Within transition-state theory on rev-vdW-DF2//r2SCAN+rVV10, the reaction MoO2Cl2 → MoO2Cl* + Cl* at a full inhibitor layer of phenylphosphonic acid (bound by PhPO3H2 → PC6H6O3* + ½ H2; 2.0 per nm²) on bare Mo(110) (1.54 nm² cell, gas at 10 Pa) (remark: not checked against measurements; an unconfirmed saddle; other bonds change too; the product can fall back, so it assumes a further step that takes 1 s; with estimated vibrations) is found to have a common logarithm of the net per-site reaction rate in s⁻¹ at 250 °C, competition from other reactions ignored of -4.5, a common logarithm of the net per-site reaction rate in s⁻¹ at 400 °C, competition from other reactions ignored of -3.6 and a common logarithm of the net per-site reaction rate in s⁻¹ at 550 °C, competition from other reactions ignored of -5.0.
The reaction Ru(C6H6)(chd·H)* + H2 → RuH(C6H6)* + chd·H2 on product state of O-H* + Ru(C6H6)(chd) → O-Ru(C6H6)(chd·H)* on a-TiO2 at 4.1 OH nm⁻² (1.46 nm² cell, gas at 10 Pa) was studied in transition-state theory on r2SCAN+rVV10 (remark: not checked against measurements; a lower path may exist; one patch of a glass that a learned potential made), where its common logarithm of the net per-site reaction rate in s⁻¹ at 150 °C, competition from other reactions ignored equals -7.4, its common logarithm of the net per-site reaction rate in s⁻¹ at 250 °C, competition from other reactions ignored equals -5.0, its common logarithm of the net per-site reaction rate in s⁻¹ at 350 °C, competition from other reactions ignored equals -3.4 and its common logarithm of the net per-site reaction rate in s⁻¹ at 450 °C, competition from other reactions ignored equals -2.2.
Within transition-state theory on optB88-vdW//r2SCAN+rVV10, the reaction [C5H14NSi]* + CoCp(CO)2 → C5H5* + [C5H14NSi]Co(CO)2* (CoCp(CO)2 = dicarbonyl(cyclopentadienyl)cobalt) at a full inhibitor layer of (dimethylamino)trimethylsilane (bound by SiMe3(NMe2) → SiC5H14N* + ½ H2; 2.0 per nm²) on pristine Co(0001) (1.47 nm² cell, gas at 10 Pa) (remark: not checked against measurements; from a constrained structure, not a true saddle; with estimated vibrations) is found to have a common logarithm of the net per-site reaction rate in s⁻¹ at 150 °C, competition from other reactions ignored of -21.7, a common logarithm of the net per-site reaction rate in s⁻¹ at 250 °C, competition from other reactions ignored of -15.1 and a common logarithm of the net per-site reaction rate in s⁻¹ at 350 °C, competition from other reactions ignored of -11.7.
Within transition-state theory on optB88-vdW//r2SCAN+rVV10, the reaction [C4H10O3P]* + Ru(tmm)(CO)3 → [C4H10O3P]Ru(tmm)(CO)2* + CO (Ru(tmm)(CO)3 = tricarbonyl(trimethylenemethane)ruthenium) at a full inhibitor layer of butylphosphonic acid (bound by BuPO3H2 → PC4H10O3* + ½ H2; 4.8 per nm²) on pristine Pt(111) (1.67 nm² cell, gas at 10 Pa) (remark: not checked against measurements; an unconfirmed saddle; with estimated vibrations) is found to have a common logarithm of the net per-site reaction rate in s⁻¹ at 150 °C, competition from other reactions ignored of -15.4, a common logarithm of the net per-site reaction rate in s⁻¹ at 250 °C, competition from other reactions ignored of -12.8 and a common logarithm of the net per-site reaction rate in s⁻¹ at 350 °C, competition from other reactions ignored of -11.0.
Within transition-state theory on HSE06-D3(BJ)//r2SCAN+rVV10, the reaction O-H* + Hf(NEtMe)4 → O-Hf(NEtMe)3* + HNEtMe (Hf(NEtMe)4 = tetrakis(ethylmethylamido)hafnium) on a-InGaZnO4 with a surface OH coverage of 6.9 per nm² (2.33 nm² cell, gas at 10 Pa) (remark: r2SCAN+rVV10 missed its lab check on sticking probabilities; includes a rearrangement of the surface; one patch of a glass that a learned potential made; other bonds change too; the adsorbed molecule has a nearly broken bond; the slab has a lower form) is found to have a common logarithm of the net per-site reaction rate in s⁻¹ at 150 °C, competition from other reactions ignored of 4.1, a common logarithm of the net per-site reaction rate in s⁻¹ at 250 °C, competition from other reactions ignored of 4.1, a common logarithm of the net per-site reaction rate in s⁻¹ at 350 °C, competition from other reactions ignored of 4.0 and a common logarithm of the net per-site reaction rate in s⁻¹ at 450 °C, competition from other reactions ignored of 4.0.
Within transition-state theory on rev-vdW-DF2//r2SCAN+rVV10, the reaction Mo(MeCp)(CO)2(NO) → Mo(MeCp)(CO)(NO)* + CO (Mo(MeCp)(CO)2(NO) = dicarbonyl(methylcyclopentadienyl)(nitrosyl)molybdenum) at a full inhibitor layer of bis(dimethylamino)dimethylsilane (bound by SiMe2(NMe2)2 + H* → SiC4H12N* + C2H7N; 2.1 per nm²), less one molecule per cell, on a-SiO2 with a surface OH coverage of 4.1 per nm² (1.45 nm² cell, gas at 10 Pa) (remark: not checked against measurements; one patch of a glass that a learned potential made; the reference layer relaxed to a lower form; the slab has a lower form; with estimated vibrations) is found to have a common logarithm of the net per-site reaction rate in s⁻¹ at 150 °C, competition from other reactions ignored of -20.0, a common logarithm of the net per-site reaction rate in s⁻¹ at 250 °C, competition from other reactions ignored of -16.6 and a common logarithm of the net per-site reaction rate in s⁻¹ at 350 °C, competition from other reactions ignored of -14.2.
Within transition-state theory on optB88-vdW//r2SCAN+rVV10, the reaction [C4H9S]* + Hf(NMe2)4 → NMe2* + [C4H9S]Hf(NMe2)3 (Hf(NMe2)4 = tetrakis(dimethylamido)hafnium) at a full inhibitor layer of butanethiol (bound by BuSH → C4H9S* + ½ H2; 5.3 per nm²) on W(110) + (2×1)-O(3-fold hollow) at θ = 1/2 (1.70 nm² cell, gas at 10 Pa) (remark: not checked against measurements; an inhibitor lifts off the surface, over an unknown barrier; from a constrained structure, not a true saddle; the final products' energy is unknown; with estimated vibrations) is found to have a common logarithm of the net per-site reaction rate in s⁻¹ at 150 °C, competition from other reactions ignored of -68.7, a common logarithm of the net per-site reaction rate in s⁻¹ at 250 °C, competition from other reactions ignored of -56.9 and a common logarithm of the net per-site reaction rate in s⁻¹ at 350 °C, competition from other reactions ignored of -48.9.
The reaction Y(MeCp)3 → C18H20Y* + H* (by C-H scission, with the H going to the surface's N; Y(MeCp)3 = tris(methylcyclopentadienyl)yttrium) on bare TiN(100) slab (1.16 nm² cell, gas at 10 Pa) was studied in transition-state theory on r2SCAN+rVV10 (remark: this method missed its lab check on sticking probabilities; the product can fall back, so it assumes a further step that takes 1 s; with estimated vibrations), where its common logarithm of the net per-site reaction rate in s⁻¹ at 150 °C, competition from other reactions ignored equals -11.7, its common logarithm of the net per-site reaction rate in s⁻¹ at 250 °C, competition from other reactions ignored equals -12.4, its common logarithm of the net per-site reaction rate in s⁻¹ at 350 °C, competition from other reactions ignored equals -12.8 and its common logarithm of the net per-site reaction rate in s⁻¹ at 450 °C, competition from other reactions ignored equals -13.1.
The reaction Mo(PhEt)(PhEt·H)* + H2 → MoH(PhEt)(PhEt·H)* + H* (with that H on an atom that held the fragment) on a-Ta2O5 at 4.7 OH nm⁻² with surface-bound O-Mo(PhEt)(PhEt·H)* from the bis(ethylbenzene)molybdenum + O-H* step that moves H onto a PhEt ring (1.27 nm² cell, gas at 10 Pa) was studied in transition-state theory on r2SCAN+rVV10 (remark: not checked against measurements; a higher saddle may lie on the way; a lower path may exist; includes a rearrangement of the surface; one patch of a glass that a learned potential made; the adsorbed and transition states count from slightly different forms of the surface; the precursor's own reaction is doubtful; the product can fall back, so it assumes a further step that takes 1 s; the reference surface isn't in its lowest form; the slab has a lower form; the surface rearranged as it relaxed; with estimated vibrations), where its common logarithm of the net per-site reaction rate in s⁻¹ at 150 °C, competition from other reactions ignored equals -20.7, its common logarithm of the net per-site reaction rate in s⁻¹ at 250 °C, competition from other reactions ignored equals -18.4, its common logarithm of the net per-site reaction rate in s⁻¹ at 350 °C, competition from other reactions ignored equals -16.9 and its common logarithm of the net per-site reaction rate in s⁻¹ at 450 °C, competition from other reactions ignored equals -15.8.
The reaction Hf(NMe2)4 → C8H23HfN4* + H* (by C-H scission; Hf(NMe2)4 = tetrakis(dimethylamido)hafnium) on Ru(0001), with a full layer of H in fcc hollows (1.01 nm² cell, gas at 10 Pa) was studied in transition-state theory on rev-vdW-DF2//r2SCAN+rVV10 (remark: this method missed its lab check on sticking probabilities; another reaction may be faster; assumes that the H is carried off; from a constrained structure, not a true saddle; with estimated vibrations), where its common logarithm of the net per-site reaction rate in s⁻¹ at 150 °C, competition from other reactions ignored equals -4.6, its common logarithm of the net per-site reaction rate in s⁻¹ at 250 °C, competition from other reactions ignored equals -4.2, its common logarithm of the net per-site reaction rate in s⁻¹ at 350 °C, competition from other reactions ignored equals -4.0 and its common logarithm of the net per-site reaction rate in s⁻¹ at 450 °C, competition from other reactions ignored equals -3.8.
Within transition-state theory on rev-vdW-DF2//r2SCAN+rVV10, the reaction Hf(NMe2)4 → C8H23HfN4* + H* (by C-H scission; Hf(NMe2)4 = tetrakis(dimethylamido)hafnium) at a full inhibitor layer of trimethoxy(propyl)silane (bound by Si(nPr)(OMe)3 → SiC5H13O2* + CH3O*; 1.3 per nm²) on bare C54-TiSi2(001) (1.57 nm² cell, gas at 10 Pa) (remark: not checked against measurements; an unconfirmed saddle; assumes that the H is carried off; the slab has a lower form; with estimated vibrations) is found to have a common logarithm of the net per-site reaction rate in s⁻¹ at 150 °C, competition from other reactions ignored of -9.6, a common logarithm of the net per-site reaction rate in s⁻¹ at 250 °C, competition from other reactions ignored of -9.2 and a common logarithm of the net per-site reaction rate in s⁻¹ at 350 °C, competition from other reactions ignored of -8.9.
The reaction O-H* + Hf(OiPr)4 → O-Hf(OiPr)3* + iPrOH (Hf(OiPr)4 = tetraisopropoxohafnium) at a full inhibitor layer of aniline (bound by aniline + OH* → C6H6N* + H2O; 4.2 per nm²), less one molecule per cell, on a-HfO2 with a surface OH coverage of 6.7 per nm² (1.19 nm² cell, gas at 10 Pa) was studied in transition-state theory on r2SCAN+rVV10 (remark: not checked against measurements; a surface atom is drawn up, over an unknown barrier; crowded by its periodic images; from a constrained structure, not a true saddle; one patch of a glass that a learned potential made; the true top may be higher; with estimated vibrations), where its common logarithm of the net per-site reaction rate in s⁻¹ at 150 °C, competition from other reactions ignored equals -6.3, its common logarithm of the net per-site reaction rate in s⁻¹ at 250 °C, competition from other reactions ignored equals -6.4 and its common logarithm of the net per-site reaction rate in s⁻¹ at 350 °C, competition from other reactions ignored equals -6.4.
The reaction [C6H6N]H* + Hf(NMe2)4 → [C6H6N]Hf(NMe2)3* + HNMe2 (Hf(NMe2)4 = tetrakis(dimethylamido)hafnium) at a full inhibitor layer of aniline (bound by aniline → aniline*; 0.9 per nm²) on amorphous Al2O3 surface with 7.2 F atoms per nm² (1.11 nm² cell, gas at 10 Pa) was studied in transition-state theory on optB88-vdW//r2SCAN+rVV10 (remark: not checked against measurements; an unconfirmed saddle; one patch of a glass that a learned potential made; the slab has a lower form; with estimated vibrations), where its common logarithm of the net per-site reaction rate in s⁻¹ at 150 °C, competition from other reactions ignored equals 4.1, its common logarithm of the net per-site reaction rate in s⁻¹ at 250 °C, competition from other reactions ignored equals 4.1 and its common logarithm of the net per-site reaction rate in s⁻¹ at 350 °C, competition from other reactions ignored equals 3.9.
The reaction N-H* + Ru(C6H6)(chd) → N-Ru(C6H6)(chd·H)* (Ru(C6H6)(chd) = (benzene)(1,3-cyclohexadiene)ruthenium) on OH/NH-covered β-Si3N4(0001), with 6.0 OH nm⁻² and 6.0 NH nm⁻² (1.50 nm² cell, gas at 10 Pa) was studied in transition-state theory on rev-vdW-DF2//r2SCAN+rVV10 (remark: this method missed its lab check on sticking probabilities; a higher saddle may lie on the way; a lower path may exist; a spin crossing wasn't calculated; other bonds change too; the path runs on past a lower product; the product can fall back, so it assumes a further step that takes 1 s; the saddle may be that of another motion; the slab has a lower form; with estimated vibrations), where its common logarithm of the net per-site reaction rate in s⁻¹ at 150 °C, competition from other reactions ignored equals -48.3, its common logarithm of the net per-site reaction rate in s⁻¹ at 250 °C, competition from other reactions ignored equals -41.9, its common logarithm of the net per-site reaction rate in s⁻¹ at 350 °C, competition from other reactions ignored equals -37.5 and its common logarithm of the net per-site reaction rate in s⁻¹ at 450 °C, competition from other reactions ignored equals -34.3.
The reaction O-H* + Ru(EtCp)2 → O-Ru(EtCp)* + EtCpH (Ru(EtCp)2 = bis(ethylcyclopentadienyl)ruthenium) on hexagonal La2O3(0001) surface with a hydroxyl density of 10.0 OH/nm² (1.20 nm² cell, gas at 10 Pa) was studied in transition-state theory on HSE06-D3(BJ)//r2SCAN+rVV10 (remark: r2SCAN+rVV10 missed its lab check on sticking probabilities; the slab has a lower form; the surface has many forms, and lower ones may exist), where its common logarithm of the net per-site reaction rate in s⁻¹ at 150 °C, competition from other reactions ignored equals -17.1, its common logarithm of the net per-site reaction rate in s⁻¹ at 250 °C, competition from other reactions ignored equals -13.9, its common logarithm of the net per-site reaction rate in s⁻¹ at 350 °C, competition from other reactions ignored equals -11.9 and its common logarithm of the net per-site reaction rate in s⁻¹ at 450 °C, competition from other reactions ignored equals -10.4.
The reaction [C2H5O]* + HfCl4 → Cl* + [C2H5O]HfCl3 at a full inhibitor layer of ethanol (bound by EtOH + OH* → C2H5O* + H2O; 5.6 per nm²), less one molecule per cell, on Cu2O(100) with 5.6 bridging OH per nm² (a model of copper's native oxide) (1.43 nm² cell, gas at 10 Pa) was studied in transition-state theory on r2SCAN+rVV10 (remark: not checked against measurements; from a constrained structure, not a true saddle; in the adsorbed product the ligand only bridges to the surface; other bonds change too; the top may be a constrained point on the way into the layer; with estimated vibrations), where its common logarithm of the net per-site reaction rate in s⁻¹ at 150 °C, competition from other reactions ignored equals -0.3, its common logarithm of the net per-site reaction rate in s⁻¹ at 250 °C, competition from other reactions ignored equals -0.3 and its common logarithm of the net per-site reaction rate in s⁻¹ at 350 °C, competition from other reactions ignored equals -0.3.